DFT results

Se_N in wurtzite aluminium nitride (charge +1) was studied in GGA-PBEsol, where its nearest-neighbor Se–Al distance (3 Al atoms) equals 2.26 Å, its k_stretch(Se–Al) for the 3 nearest Al atoms equals 11.2 eV/Å², its Se–Al distance (4th nearest Al atom) equals 2.34 Å and its bond-stretching force constant k between Se and its 4th closest Al atom equals 7.3 eV/Å².